Formula, Case, Functional, Remark, Shortest Cl–Cu bond length to the surface [Å], Cl-Cu bond length to surface (max) [Å], Height above the topmost non-hydrogen atom of the adsorbate-free surface [Å]
clean Cu(111) surface, "Cl atom (bonded to 3 Cu of the surface; one of 2 alike) of reacted Cl2 (split into 2 × Cl (on Cu)), adsorbate coverage of 1.14 per nm²", r2SCAN+rVV10, other products may be lower, 2.35, 2.37, 1.9